Task: estimate the SOGGA result for V₁₁Ru (001) (Immm, #71) (18.7 Å thick layer).
Answer: density of states within about 0.2 eV of the Fermi level 1.319 states/eV per atom